When Be₂Br₃F (space group P-31m) (window: 120 400) is calculated with GGA-PBEsol, the position of the strongest Raman peak between 120 and 400 cm⁻¹ is 134 cm-1, the dS/dΩ of the strongest Raman line within 120–400 cm⁻¹ is 102.2 10⁻⁹ per cm and steradian, the total Raman dS/dΩ (non-LO modes, 120–400 cm⁻¹) is 140.0 10⁻⁹ per cm and steradian, the Raman area ratio A_peak/A_total (strongest peak within 120–400 cm⁻¹ over full spectrum) is 49 % and the maximum zone-center phonon frequency without the nonanalytic correction is 856 cm-1.
We ran GGA-PBEsol on HgSrRa (space group I4mm) and found that its electron-phonon-coupling-weighted log-average phonon energy is 5.7 meV, its defect-free London length λL is 64 nm, its clean-limit coherence length is 4503 nm and its product λ⟨ω²⟩ of EPC constant and mean square phonon frequency is 18 meV².
We ran GGA-PBEsol on Ga₅Pr₃O₁₂ garnet and found that its bulk modulus B0 is 162 GPa.
We ran the Bethe-Salpeter equation (on r2SCAN's bands) on In(NO2)Cl2 (space group Cmcm) and found that its BSE-calculated electron–hole binding energy of the lowest-lying spin-singlet exciton is 3.514 eV, its energy difference ΔE between the lowest bright exciton and the lowest singlet state is 2703 meV and its singlet–triplet exchange splitting of the lowest exciton is 1173.8 meV.